Relaxed structures from a DFT study of interstitial H in amorphous SnO2

They can include metastable forms and reference structures, such as a clean host or a free molecule. Learned potentials proposed many of the starting structures, and made any amorphous part.

A periodic cell (HO104Sn52, charge +1), relaxed in HSE06:
157
Lattice="12.6788 0 0 0 12.6788 0 0 0 12.6788" pbc="T T T"
O 0.622 5.211 0.044
Sn 9.148 8.583 0.223
O 8.609 4.425 0.308
O 1.182 10.627 0.397
Sn 2.273 1.518 0.492
O 10.919 2.767 0.759
Sn 4.146 4.051 0.845
Sn 1.926 8.942 1.07
O 0.224 7.883 1.236
O 10.963 6.207 1.365
O 6.037 10.928 1.351
O 9.04 11.74 1.375
O 3.787 9.745 1.497
Sn 4.144 11.727 1.502
Sn 10.065 4.469 1.574
Sn 5.915 8.94 1.647
O 12.287 12.541 1.638
O 0.894 2.57 1.748
O 6.674 6.631 1.736
O 7.932 9.075 1.75
O 3.583 2.423 1.836
O 2.386 0.02 1.871
Sn 0.866 4.572 1.866
Sn 7.257 12.54 1.93
O 5.39 0.557 1.951
O 2.789 5.07 2.019
O 10.406 8.816 1.988
Sn 11.789 1.731 2.337
O 5.655 3.877 2.353
O 2.658 7.857 2.711
O 11.602 3.865 2.892
Sn 11.776 7.489 2.862
Sn 9.352 10.264 2.866
O 8.631 4.348 2.959
O 7.281 1.649 3.095
Sn 5.2 2.1 3.142
O 1.548 10.109 3.133
Sn 0.998 11.973 3.123
O 10.05 1.469 3.313
Sn 6.781 5.3 3.251
O 0.455 5.891 3.349
O 5.405 8.861 3.594
O 4.125 11.35 3.571
O 7.838 11.473 3.677
Sn 2.991 6.19 3.765
O 10.778 11.276 3.799
O 12.613 0.781 3.946
O 5.018 6.029 3.906
Sn 3.375 9.45 3.86
O 10.559 6.347 4.147
Sn 8.608 2.731 4.198
O 7.435 6.807 4.423
O 12.135 8.592 4.438
O 8.811 9.216 4.546
O 4.668 1.41 4.831
O 2.671 4.587 4.75
Sn 11.851 4.738 4.83
Sn 10.242 0.066 4.928
O 2.031 12.592 4.909
O 7.139 3.953 5.029
O 3.493 7.754 5.094
Sn 9.185 7.341 5.186
Sn 5.561 7.488 5.229
O 0.36 3.14 5.345
O 10.148 3.723 5.315
Sn 4.006 12.293 5.39
Sn 7.542 10.586 5.494
O 8.899 1.421 5.668
Sn 0.792 1.235 5.842
O 3.376 10.279 5.78
O 5.955 11.675 6.031
O 11.439 1.002 6.204
O 0.237 5.561 6.249
O 6.711 8.897 6.213
Sn 12.181 8.974 6.349
O 9.177 11.489 6.283
Sn 1.801 4.258 6.493
O 12.502 10.889 6.459
O 2.458 2.282 6.553
O 5.848 6.038 6.614
O 8.834 6.055 6.718
O 10.293 8.218 6.673
Sn 7.296 4.706 6.947
Sn 10.226 2.518 6.959
O 1.265 8.117 6.977
O 4.627 7.963 7.347
O 4.094 0.164 7.432
Sn 2.995 9.13 7.388
O 2.827 5.636 7.478
O 0.968 0.483 7.736
O 8.418 3.264 7.787
O 11.506 3.642 7.896
O 7.472 0.579 8.036
Sn 5.899 12.087 8.071
O 7.422 10.606 8.197
Sn 4.507 6.057 8.326
Sn 9.568 7.2 8.343
Sn 6.268 8.846 8.303
Sn 9.126 11.889 8.31
O 9.992 1.143 8.413
Sn 0.214 11.396 8.379
Sn 2.8 1.503 8.457
O 5.884 4.49 8.47
O 4.791 10.276 8.483
O 2.166 10.615 8.453
O 11.543 6.671 8.592
O 12.353 9.201 8.571
O 7.65 7.573 8.669
O 1.862 3.238 8.756
O 10.872 11.242 8.928
Sn 0.77 7.466 8.958
O 9.405 5.422 9.297
O 2.701 7.984 9.253
Sn 8.419 1.867 9.4
Sn 11.534 4.808 9.434
O 9.764 8.873 9.544
O 4.311 2.156 9.75
O 0.797 5.609 9.799
O 5.254 7.436 9.793
Sn 3.46 11.316 9.893
O 2.423 0.251 9.957
O 3.785 5.013 10.082
H 9 9.044 10.132
O 5.341 12.249 10.055
O 8.592 12.553 10.2
Sn 5.406 3.754 10.314
O 6.831 2.249 10.411
O 0.237 11.09 10.441
Sn 1.935 4.131 10.482
Sn 11.482 9.557 10.451
O 9.677 3.017 10.617
O 12.566 3.334 10.551
O 0.209 8.043 10.838
O 6.883 5.043 10.986
Sn 3.862 8.125 11.069
Sn 8.93 5.058 11.177
O 10.965 5.379 11.342
O 3.732 10.059 11.295
Sn 5.579 0.993 11.485
Sn 11.358 2.228 11.564
O 8.389 9.966 11.694
O 10.747 0.423 11.891
O 10.727 8.109 11.889
O 8.31 6.968 12.019
Sn 9.057 11.829 11.984
O 0.619 1.058 12.098
O 10.879 10.664 12.08
O 5.24 2.889 12.204
O 2.558 3.326 12.211
Sn 12.165 6.785 12.301
Sn 12.51 11.865 12.338
O 2.532 7.652 12.372
O 3.89 0.249 12.453
O 4.655 5.61 12.533
Sn 6.447 6.368 12.458
O 5.582 8.199 12.475
O 7.251 0.315 12.569

A periodic cell (HO104Sn52, charge +1), relaxed in r2SCAN:
157
Lattice="12.6788 0 0 0 12.6788 0 0 0 12.6788" pbc="T T T"
O 10.449 7.61 0.104
O 1.099 10.564 0.345
O 8.628 4.734 0.358
Sn 2.221 1.498 0.51
O 10.775 2.663 0.777
Sn 4.119 4.014 0.89
Sn 1.938 8.928 1.063
O 0.354 7.706 1.267
O 11.582 5.673 1.388
O 8.136 8.993 1.425
O 6.108 10.885 1.44
O 9.086 11.757 1.367
O 3.782 9.734 1.516
Sn 4.18 11.696 1.493
O 0.788 2.667 1.64
Sn 10.07 4.416 1.607
Sn 0.784 4.709 1.681
O 6.729 6.665 1.737
Sn 6.101 8.862 1.656
O 12.231 12.493 1.683
O 3.532 2.39 1.91
O 2.37 12.657 1.851
O 5.398 0.549 1.955
O 2.731 5.053 2.021
Sn 7.289 12.558 1.978
O 10.871 9.027 2.251
Sn 11.757 1.729 2.372
O 5.65 3.858 2.368
O 2.676 7.836 2.715
Sn 9.338 10.11 2.652
O 11.461 3.715 3.031
O 8.609 4.316 2.966
Sn 11.946 7.548 2.968
O 7.266 1.64 3.145
O 1.537 10.081 3.133
Sn 1.024 11.966 3.148
Sn 5.166 2.084 3.177
Sn 6.772 5.292 3.268
O 10 1.318 3.354
O 0.548 5.853 3.436
O 5.513 8.898 3.612
O 4.116 11.362 3.574
O 7.984 11.481 3.659
Sn 2.94 6.152 3.789
Sn 3.416 9.435 3.836
O 12.668 0.818 3.936
O 5.008 6.063 3.853
O 10.839 11.184 3.854
O 10.609 6.384 4.103
Sn 8.599 2.722 4.245
H 11.31 10.427 4.28
O 7.451 6.787 4.441
O 8.797 9.182 4.433
O 12.189 8.708 4.566
Sn 11.854 4.715 4.836
O 4.656 1.41 4.886
O 2.818 4.584 4.89
Sn 10.163 0.032 4.983
O 2.026 12.579 4.955
O 7.127 3.947 5.056
O 3.506 7.763 5.098
Sn 9.21 7.349 5.204
Sn 5.564 7.475 5.24
O 0.393 3.166 5.367
O 10.115 3.729 5.361
Sn 7.515 10.532 5.409
Sn 4.005 12.278 5.42
O 8.857 1.41 5.732
Sn 0.806 1.273 5.846
O 3.392 10.276 5.786
O 5.963 11.663 6.016
O 11.435 0.983 6.184
O 6.742 8.875 6.231
O 0.224 5.597 6.254
O 9.145 11.431 6.269
Sn 12.207 8.958 6.482
O 12.47 10.923 6.455
O 2.462 2.322 6.627
Sn 1.802 4.307 6.571
O 5.822 6 6.602
O 8.906 6.047 6.72
O 10.238 8.325 6.725
Sn 10.237 2.506 6.981
Sn 7.327 4.74 6.973
O 1.32 8.108 7.023
O 4.647 7.953 7.371
Sn 3.032 9.161 7.431
O 4.062 0.166 7.465
O 2.773 5.736 7.561
O 0.922 0.588 7.775
O 8.43 3.264 7.806
O 11.59 3.591 7.874
O 7.439 0.601 8.001
Sn 5.866 12.091 8.078
O 7.384 10.611 8.249
Sn 0.236 11.485 8.35
Sn 9.037 11.903 8.305
O 9.999 1.121 8.428
Sn 4.512 6.051 8.356
Sn 9.585 7.249 8.428
Sn 6.277 8.846 8.357
Sn 2.771 1.564 8.534
O 5.883 4.482 8.496
O 11.565 6.7 8.499
O 4.749 10.267 8.499
O 2.149 10.676 8.464
O 7.644 7.519 8.576
O 12.419 9.247 8.551
O 10.765 11.123 8.832
O 1.902 3.325 8.887
Sn 0.795 7.492 9.005
O 9.415 5.372 9.227
O 2.702 8.078 9.333
Sn 8.4 1.894 9.403
Sn 11.546 4.818 9.372
O 0.768 5.643 9.737
O 4.32 2.102 9.801
O 5.293 7.449 9.819
Sn 3.44 11.347 9.946
O 2.359 0.269 10.003
O 9.813 8.529 10.035
O 3.782 5.051 10.149
O 5.342 12.226 10.077
O 8.551 12.625 10.183
Sn 5.365 3.735 10.341
Sn 11.401 9.692 10.261
O 6.802 2.227 10.415
O 0.126 11.197 10.416
O 12.536 3.321 10.565
O 9.642 2.995 10.678
Sn 1.86 4.252 10.654
O 12.649 8.114 10.853
O 6.869 4.894 11.047
Sn 8.927 5.073 11.127
Sn 3.919 8.161 11.115
O 10.973 5.388 11.269
O 3.75 10.104 11.368
Sn 5.55 0.995 11.496
O 7.99 10.211 11.536
Sn 11.357 2.17 11.579
O 8.08 6.992 11.562
O 10.711 0.33 11.874
O 10.694 10.477 12.024
Sn 8.929 11.892 11.978
O 0.537 1.013 12.131
Sn 9.013 8.661 12.101
O 2.609 3.243 12.231
O 5.248 2.873 12.263
Sn 12.14 6.77 12.277
O 2.495 7.673 12.312
O 0.901 5.275 12.403
Sn 12.394 11.801 12.392
O 3.875 0.211 12.453
Sn 6.444 6.301 12.46
O 5.601 8.181 12.492
O 7.247 0.367 12.617
O 4.628 5.616 12.621

A periodic cell (HO104Sn52, charge +1), relaxed in HSE06:
157
Lattice="12.6788 0 0 0 12.6788 0 0 0 12.6788" pbc="T T T"
O 10.472 7.708 0.138
O 8.66 4.719 0.344
O 1.072 10.557 0.322
Sn 2.226 1.51 0.516
O 10.785 2.648 0.788
Sn 4.138 3.998 0.89
Sn 1.918 8.943 1.055
O 0.332 7.725 1.283
O 11.579 5.641 1.363
O 8.111 8.991 1.422
O 6.079 10.882 1.406
O 9.06 11.731 1.376
O 3.746 9.756 1.503
Sn 4.173 11.7 1.491
Sn 10.076 4.392 1.601
Sn 0.803 4.717 1.65
Sn 6.088 8.873 1.633
O 0.787 2.683 1.659
O 6.748 6.635 1.727
O 12.261 12.516 1.684
O 2.376 12.67 1.843
O 3.551 2.386 1.908
O 5.398 0.525 1.99
O 2.745 5.062 1.99
Sn 7.273 12.535 1.971
Sn 11.765 1.727 2.386
O 5.66 3.842 2.379
O 10.81 8.974 2.416
O 2.642 7.855 2.713
Sn 9.282 10.083 2.68
O 11.422 3.693 3.034
O 8.61 4.294 2.952
Sn 11.976 7.53 3.006
O 1.541 10.12 3.126
O 7.274 1.618 3.153
Sn 5.18 2.073 3.179
Sn 1.05 11.995 3.151
Sn 6.792 5.283 3.253
O 10.01 1.323 3.372
O 0.535 5.812 3.398
O 5.475 8.862 3.554
O 4.103 11.353 3.577
O 7.896 11.404 3.63
Sn 2.983 6.166 3.73
O 5.033 6.05 3.837
Sn 3.402 9.438 3.827
O 10.76 11.206 3.865
O 12.632 0.778 3.964
O 10.625 6.376 4.125
Sn 8.604 2.719 4.242
H 11.271 10.492 4.288
O 7.462 6.779 4.429
O 8.778 9.177 4.49
O 12.38 8.599 4.602
O 2.837 4.604 4.816
Sn 11.852 4.689 4.807
O 4.637 1.404 4.871
O 2.038 12.623 4.947
Sn 10.202 0.075 5.008
O 7.149 3.955 5.054
O 3.532 7.754 5.062
Sn 9.218 7.332 5.201
Sn 5.573 7.466 5.207
O 0.426 3.151 5.297
O 10.123 3.73 5.368
Sn 7.518 10.552 5.438
Sn 4.003 12.273 5.416
O 8.877 1.433 5.734
O 3.365 10.268 5.78
Sn 0.812 1.285 5.865
O 5.958 11.683 6.01
O 11.448 1.024 6.213
O 0.224 5.556 6.218
O 6.659 8.911 6.199
O 9.138 11.479 6.261
Sn 1.823 4.327 6.466
Sn 12.226 8.919 6.488
O 12.464 10.88 6.458
O 5.841 6.03 6.606
O 2.421 2.365 6.687
O 8.879 6.065 6.728
O 10.273 8.287 6.71
Sn 10.221 2.534 7
Sn 7.322 4.745 6.964
O 1.321 8.083 7.075
O 4.611 7.94 7.38
Sn 3.019 9.149 7.424
O 4.059 0.171 7.454
O 2.816 5.634 7.55
O 0.949 0.541 7.758
O 8.415 3.274 7.812
O 11.565 3.599 7.909
O 7.434 0.602 8.023
Sn 5.862 12.106 8.059
O 7.377 10.623 8.191
Sn 6.255 8.851 8.313
Sn 0.239 11.458 8.336
Sn 9.029 11.911 8.306
O 9.976 1.131 8.419
Sn 4.513 6.048 8.359
Sn 9.593 7.254 8.432
O 5.895 4.506 8.497
O 11.57 6.708 8.512
O 4.754 10.273 8.471
O 2.15 10.647 8.465
Sn 2.778 1.561 8.567
O 7.671 7.604 8.563
O 12.413 9.247 8.563
O 10.749 11.113 8.81
O 1.878 3.238 9.031
Sn 0.783 7.512 9.057
O 9.415 5.388 9.231
Sn 8.396 1.892 9.407
Sn 11.556 4.84 9.387
O 2.694 8.062 9.351
O 0.784 5.641 9.719
O 4.375 2.085 9.773
O 5.284 7.459 9.8
Sn 3.465 11.324 9.909
O 2.401 0.238 9.999
O 9.83 8.524 10.046
O 3.793 5.039 10.147
O 5.35 12.222 10.057
O 8.578 12.625 10.19
Sn 5.372 3.733 10.333
Sn 11.391 9.715 10.263
O 6.819 2.232 10.433
O 0.101 11.223 10.392
O 12.488 3.377 10.629
O 9.631 2.998 10.681
Sn 1.859 4.271 10.686
O 12.631 8.126 10.873
O 6.872 4.89 11.055
Sn 8.924 5.061 11.116
Sn 3.921 8.162 11.106
O 10.951 5.459 11.252
O 3.78 10.097 11.329
Sn 5.547 0.991 11.473
O 8.018 10.213 11.542
Sn 11.337 2.179 11.588
O 8.088 6.975 11.582
O 10.712 0.349 11.892
O 10.711 10.522 12.012
Sn 8.937 11.895 11.988
O 0.55 1.023 12.137
Sn 9.001 8.649 12.085
O 5.23 2.862 12.239
O 2.595 3.266 12.269
Sn 12.109 6.791 12.301
O 2.511 7.702 12.319
O 0.901 5.318 12.396
Sn 12.401 11.823 12.383
O 3.892 0.235 12.472
Sn 6.45 6.288 12.468
O 5.596 8.156 12.498
O 7.237 0.351 12.615
O 4.649 5.591 12.628

A periodic cell (HO104Sn52, charge -1), relaxed in r2SCAN:
157
Lattice="12.6788 0 0 0 12.6788 0 0 0 12.6788" pbc="T T T"
O 10.495 8.003 0.137
O 8.7 4.828 0.363
O 0.956 10.602 0.391
Sn 2.217 1.513 0.513
O 10.807 2.785 0.768
Sn 4.131 4.044 0.836
Sn 1.878 9.021 1.151
O 8.054 8.96 1.182
O 9.068 11.95 1.253
O 11.623 5.748 1.411
O 0.192 7.909 1.389
O 0.794 2.76 1.528
O 3.79 9.784 1.482
O 6.134 10.923 1.54
Sn 4.179 11.753 1.541
Sn 0.855 4.761 1.632
Sn 6.069 8.903 1.623
O 12.2 12.642 1.613
Sn 10.098 4.503 1.659
O 6.665 6.678 1.705
O 3.547 2.417 1.868
O 2.329 12.659 1.861
O 5.431 0.567 2.003
O 2.798 5.094 1.98
Sn 7.354 12.602 1.997
O 5.64 3.914 2.332
Sn 9.673 9.576 2.327
Sn 11.793 1.854 2.372
O 2.706 7.848 2.716
O 9.974 7.561 2.911
O 8.647 4.412 3.011
O 7.268 1.782 3.067
O 11.525 3.814 3.083
Sn 11.976 7.308 3.125
O 1.579 10.121 3.084
Sn 0.86 11.969 3.13
Sn 5.174 2.138 3.163
Sn 6.774 5.333 3.248
O 10.034 1.415 3.302
O 0.723 5.838 3.421
O 5.5 8.901 3.589
O 4.14 11.37 3.59
O 0.293 1.104 3.783
Sn 2.955 6.138 3.806
Sn 3.431 9.445 3.836
O 8.168 11.868 3.823
O 5.019 6.077 3.882
O 11.522 11.447 3.961
Sn 8.599 2.751 4.234
H 11.577 10.499 4.226
O 8.724 9.302 4.312
O 7.455 6.825 4.409
O 12.125 8.825 4.434
O 11.01 6.296 4.689
O 2.879 4.502 4.839
Sn 10.01 12.624 4.776
O 4.63 1.427 4.851
O 7.129 3.98 5.045
Sn 9.306 7.407 4.951
O 1.972 12.452 4.997
Sn 11.911 4.591 5.095
O 3.511 7.764 5.114
Sn 5.599 7.507 5.238
Sn 7.543 10.602 5.313
O 10.102 3.682 5.374
Sn 3.982 12.295 5.409
O 0.439 3.09 5.519
O 8.828 1.386 5.676
Sn 0.776 1.173 5.826
O 3.426 10.263 5.777
O 11.386 0.907 6
O 5.968 11.698 5.982
O 6.715 8.963 6.203
O 9.197 11.395 6.263
O 0.448 5.5 6.365
Sn 12.176 9 6.41
O 12.57 10.921 6.476
O 2.535 2.215 6.609
Sn 1.974 4.215 6.6
O 5.891 6.052 6.617
O 8.899 6.151 6.624
O 10.22 8.405 6.617
Sn 10.242 2.391 6.912
Sn 7.402 4.787 6.943
O 1.277 8.112 6.962
O 4.663 7.974 7.376
Sn 3.013 9.123 7.38
O 4.066 0.144 7.46
O 2.943 5.705 7.482
O 0.858 0.614 7.797
O 8.451 3.262 7.759
O 11.482 3.644 7.801
O 7.463 0.631 7.952
Sn 5.896 12.115 8.035
Sn 9.561 7.285 8.293
Sn 6.293 8.904 8.303
O 7.401 10.654 8.259
Sn 9.06 11.92 8.27
O 10.033 1.121 8.425
Sn 4.6 6.086 8.366
O 11.537 6.723 8.405
O 2.165 10.653 8.425
Sn 0.256 11.477 8.359
Sn 2.769 1.54 8.522
O 5.955 4.516 8.503
O 12.389 9.251 8.525
O 4.767 10.288 8.461
O 7.63 7.566 8.604
O 1.908 3.326 8.833
O 10.782 11.149 8.824
Sn 0.745 7.514 8.957
O 9.391 5.42 9.186
Sn 11.51 4.87 9.315
O 2.661 8.063 9.305
Sn 8.408 1.934 9.363
O 0.765 5.652 9.635
O 4.305 2.115 9.791
O 5.262 7.462 9.848
Sn 3.473 11.326 9.873
O 2.37 0.236 9.97
O 9.819 8.538 9.96
O 5.338 12.25 10.029
O 8.547 0.01 10.138
O 3.778 5.042 10.11
Sn 5.373 3.748 10.314
Sn 11.393 9.724 10.253
O 6.793 2.246 10.36
O 0.158 11.198 10.405
O 12.512 3.42 10.531
Sn 1.853 4.288 10.601
O 9.646 3.065 10.65
O 12.624 8.132 10.828
O 6.877 4.884 11.083
Sn 8.928 5.087 11.101
Sn 3.848 8.16 11.132
O 10.95 5.554 11.234
O 3.727 10.111 11.324
O 7.965 10.301 11.359
Sn 5.519 1.009 11.46
O 8.078 6.989 11.51
Sn 11.376 2.252 11.58
O 10.711 0.431 11.768
Sn 8.916 8.713 11.918
O 10.661 10.608 11.943
Sn 8.87 11.977 11.947
O 0.56 1.078 12.059
O 5.241 2.9 12.225
O 2.586 3.288 12.195
Sn 12.087 6.899 12.333
Sn 12.347 11.893 12.347
O 0.883 5.399 12.378
Sn 6.42 6.351 12.423
O 2.403 7.776 12.362
O 3.865 0.25 12.471
O 4.601 5.655 12.542
O 5.555 8.213 12.458
O 7.128 0.388 12.562

A periodic cell (HO104Sn52, charge -1), relaxed in HSE06:
157
Lattice="12.6788 0 0 0 12.6788 0 0 0 12.6788" pbc="T T T"
O 10.484 8.009 0.163
O 8.723 4.743 0.38
Sn 2.209 1.509 0.53
O 0.879 10.623 0.474
O 10.839 2.779 0.774
Sn 4.113 4.037 0.797
O 8.101 8.989 1.192
O 9.067 12.007 1.208
Sn 1.787 9.074 1.27
O 11.597 5.75 1.446
O 6.622 6.698 1.496
O 0.14 7.924 1.478
O 3.689 9.824 1.548
O 6.12 10.897 1.544
Sn 4.188 11.758 1.532
O 0.802 2.764 1.554
Sn 0.832 4.761 1.64
Sn 6.142 8.867 1.596
O 12.207 12.673 1.616
Sn 10.109 4.474 1.668
O 3.575 2.415 1.841
O 2.342 12.67 1.871
O 5.457 0.56 1.98
O 2.775 5.063 1.994
Sn 7.36 12.579 1.981
O 5.646 3.918 2.274
Sn 11.804 1.861 2.375
Sn 9.721 9.582 2.354
O 2.657 7.868 2.885
O 8.627 4.424 2.996
Sn 6.783 5.402 3.018
O 9.981 7.576 2.973
O 7.28 1.784 3.055
Sn 5.211 2.145 3.115
O 11.524 3.812 3.085
Sn 0.867 11.996 3.122
Sn 11.967 7.292 3.193
O 1.574 10.153 3.151
O 10.041 1.461 3.298
O 0.709 5.815 3.431
O 5.487 8.841 3.514
O 4.196 11.407 3.583
O 0.286 1.109 3.789
Sn 2.961 6.105 3.776
O 5.022 6.085 3.788
Sn 3.495 9.497 3.812
O 8.211 11.877 3.799
O 11.573 11.484 4.002
Sn 8.561 2.79 4.247
O 7.481 6.791 4.302
H 11.608 10.546 4.277
O 8.713 9.291 4.383
O 12.123 8.796 4.501
Sn 10.053 0.013 4.748
O 10.998 6.28 4.735
O 4.637 1.468 4.797
O 2.915 4.55 4.879
Sn 9.305 7.404 4.977
O 2.006 12.504 4.973
O 7.115 3.984 5.066
Sn 11.92 4.578 5.097
Sn 5.68 7.452 5.13
O 3.641 7.831 5.274
Sn 7.619 10.673 5.341
O 10.101 3.708 5.364
Sn 4.01 12.346 5.375
O 0.465 3.096 5.503
O 8.843 1.422 5.659
O 3.444 10.303 5.726
Sn 0.785 1.185 5.816
O 6.028 11.764 5.929
O 11.395 0.97 5.996
O 6.631 9.001 6.099
O 9.298 11.467 6.217
O 0.448 5.47 6.369
Sn 12.161 8.975 6.466
O 12.67 10.855 6.526
O 2.539 2.239 6.611
Sn 1.981 4.221 6.61
O 5.885 6.165 6.645
O 8.796 6.22 6.655
O 10.215 8.386 6.665
Sn 10.219 2.437 6.905
Sn 7.322 4.8 6.92
O 1.24 8.016 6.993
Sn 3.012 8.94 7.115
O 4.123 0.18 7.403
O 2.971 5.676 7.503
O 0.912 0.549 7.743
O 8.422 3.307 7.766
O 11.425 3.683 7.826
O 4.649 8.017 7.772
O 7.536 0.677 7.93
O 7.546 10.715 8.04
Sn 5.972 12.204 7.973
Sn 6.399 9.026 8.117
Sn 9.169 11.972 8.236
Sn 9.525 7.287 8.338
O 10.057 1.175 8.421
O 11.502 6.717 8.45
O 2.293 10.417 8.354
O 4.979 10.416 8.364
Sn 0.444 11.405 8.384
Sn 2.776 1.504 8.492
O 5.896 4.553 8.49
Sn 4.523 6.104 8.534
O 12.427 9.212 8.56
O 7.598 7.681 8.703
O 1.85 3.237 8.848
O 10.84 11.137 8.797
Sn 0.724 7.472 9.029
O 9.342 5.45 9.241
Sn 8.419 1.955 9.358
Sn 11.454 4.875 9.358
O 2.629 7.812 9.456
O 0.719 5.588 9.648
Sn 3.61 11.229 9.714
O 2.39 0.048 9.787
O 4.287 2.051 9.766
O 9.83 8.539 9.981
O 5.388 12.269 9.985
O 8.596 0.013 10.107
O 3.723 4.883 10.116
Sn 11.394 9.738 10.24
O 6.777 2.21 10.323
Sn 5.364 3.682 10.271
O 5.17 7.149 10.252
O 0.19 11.163 10.402
O 12.462 3.411 10.558
Sn 1.806 4.212 10.585
O 9.623 3.071 10.658
O 12.582 8.116 10.863
O 6.836 4.856 11.077
Sn 8.877 5.101 11.154
Sn 3.675 8.142 11.211
O 3.702 10.086 11.224
O 10.909 5.562 11.265
Sn 5.503 0.979 11.449
O 7.99 10.285 11.358
O 8.04 6.992 11.537
Sn 11.332 2.251 11.585
O 10.72 0.431 11.757
Sn 8.922 8.697 11.925
O 10.679 10.628 11.918
Sn 8.861 11.972 11.919
O 0.584 1.059 12.056
Sn 6.189 6.49 12.104
O 5.2 2.877 12.178
O 2.54 3.271 12.204
Sn 12.344 11.906 12.341
O 0.84 5.407 12.412
Sn 12.063 6.898 12.376
O 3.862 0.249 12.48
O 7.103 0.353 12.526
O 2.298 7.832 12.513
O 5.437 8.335 12.497
O 4.481 5.685 12.573

A periodic cell (HO104Sn52, charge -1), relaxed in r2SCAN:
157
Lattice="12.6788 0 0 0 12.6788 0 0 0 12.6788" pbc="T T T"
O 10.542 7.898 0.232
O 8.699 4.753 0.34
O 1.038 10.521 0.305
Sn 2.211 1.48 0.521
O 10.786 2.69 0.756
Sn 4.128 4.013 0.847
Sn 1.995 8.954 1.119
O 0.304 7.834 1.338
O 11.595 5.728 1.405
O 8.108 9.033 1.398
O 3.938 9.699 1.396
O 6.119 10.947 1.404
O 9.031 11.732 1.358
O 0.772 2.694 1.511
Sn 10.111 4.421 1.621
Sn 0.835 4.697 1.638
Sn 6.036 8.932 1.595
Sn 4.154 11.698 1.552
O 12.176 12.532 1.628
O 6.721 6.653 1.705
O 3.521 2.395 1.886
O 2.318 12.617 1.87
O 5.371 0.573 1.957
O 2.781 5.033 1.981
Sn 7.27 12.591 1.977
O 5.651 3.861 2.328
Sn 11.774 1.741 2.359
O 2.861 7.746 2.662
Sn 9.223 10.067 2.767
O 1.844 10.048 2.901
O 11.518 3.722 3.021
O 8.637 4.326 2.953
Sn 12.029 7.381 3.048
O 7.248 1.697 3.113
O 10.255 8.318 3.105
Sn 5.146 2.107 3.175
Sn 6.8 5.286 3.226
Sn 0.92 11.863 3.173
O 9.993 1.374 3.311
O 0.67 5.754 3.402
O 5.537 8.862 3.579
O 4.212 11.322 3.608
O 7.837 11.583 3.697
O 0.259 1.058 3.797
Sn 2.976 6.098 3.791
O 10.574 11.102 3.782
O 5.054 5.996 3.895
Sn 3.483 9.368 3.867
H 12.506 11.016 4.131
Sn 8.61 2.719 4.23
O 10.771 6.179 4.234
O 7.515 6.765 4.392
O 0.113 8.428 4.522
O 8.434 9.229 4.481
O 4.642 1.418 4.878
O 2.826 4.494 4.851
Sn 11.897 4.628 4.909
Sn 9.334 7.44 4.936
Sn 10.018 12.614 4.864
O 7.162 3.962 5.046
O 2.041 12.509 5.006
O 3.568 7.708 5.118
Sn 5.639 7.457 5.21
O 10.128 3.665 5.363
Sn 7.377 10.606 5.444
Sn 3.981 12.284 5.429
O 0.354 3.106 5.54
O 8.819 1.368 5.692
Sn 0.794 1.192 5.803
O 3.411 10.24 5.797
O 11.394 0.866 6.031
O 5.901 11.762 6.079
O 0.318 5.548 6.271
O 6.528 8.979 6.272
Sn 12.302 8.965 6.325
O 9.042 11.423 6.301
O 12.531 10.911 6.436
O 10.352 8.345 6.522
O 2.485 2.26 6.625
Sn 1.86 4.242 6.582
O 5.916 6.044 6.623
O 8.957 6.153 6.61
Sn 10.272 2.404 6.926
Sn 7.439 4.79 6.939
O 1.353 8.1 7.054
O 4.019 0.15 7.51
O 2.874 5.661 7.508
O 4.61 7.908 7.45
Sn 3.045 9.155 7.456
O 0.857 0.589 7.776
O 8.47 3.254 7.762
O 11.526 3.562 7.895
O 7.41 0.625 8.019
Sn 5.831 12.123 8.132
Sn 4.566 6.03 8.35
Sn 9.608 7.282 8.293
O 7.323 10.634 8.302
Sn 0.212 11.46 8.328
Sn 8.996 11.896 8.305
O 10 1.088 8.409
O 11.56 6.706 8.437
Sn 6.242 8.848 8.372
Sn 2.748 1.545 8.533
O 5.952 4.487 8.485
O 7.679 7.585 8.535
O 12.381 9.245 8.504
O 4.71 10.266 8.522
O 2.128 10.666 8.472
O 10.729 11.112 8.807
O 1.88 3.308 8.881
Sn 0.764 7.526 8.996
O 9.401 5.411 9.182
Sn 11.527 4.849 9.344
Sn 8.414 1.918 9.378
O 2.678 8.069 9.375
O 0.774 5.65 9.67
O 4.332 2.094 9.775
O 5.316 7.429 9.855
O 2.345 0.271 10.016
O 9.823 8.498 10.007
Sn 3.403 11.335 9.955
O 3.794 5.028 10.118
O 5.317 12.212 10.118
Sn 11.377 9.704 10.23
O 8.544 12.65 10.183
Sn 5.388 3.726 10.309
O 6.815 2.226 10.408
O 0.101 11.206 10.389
O 9.665 3.032 10.646
O 12.514 3.401 10.59
Sn 1.853 4.272 10.632
O 12.631 8.135 10.843
O 6.892 4.898 11.042
Sn 8.944 5.091 11.095
Sn 3.897 8.14 11.122
O 10.961 5.536 11.238
O 3.729 10.085 11.358
Sn 5.538 0.996 11.507
O 7.979 10.23 11.484
Sn 11.378 2.181 11.574
O 8.131 6.993 11.591
O 10.697 0.359 11.837
O 10.664 10.526 11.984
Sn 8.912 11.912 11.984
O 0.545 1.021 12.075
Sn 9.006 8.696 12.077
O 5.26 2.882 12.239
O 2.604 3.247 12.199
Sn 12.124 6.861 12.326
O 2.474 7.687 12.344
O 0.893 5.349 12.39
Sn 6.45 6.316 12.436
O 5.632 8.187 12.435
Sn 12.384 11.819 12.374
O 3.857 0.219 12.472
O 7.237 0.413 12.61
O 4.634 5.617 12.563
